Computed values

Formula  Symmetry  Method  a [Å]  b lattice parameter [Å]  Lattice constant c [Å]  ρ_calc [g/cc]  ⟨d_NN⟩ [Å]  Angle between the a and c axes of the conventional cell [degrees]
monoclinic Nb2Ta3N5  No. 8  PBEsol  12.53  2.928  5.824  12.47  2.209  95.60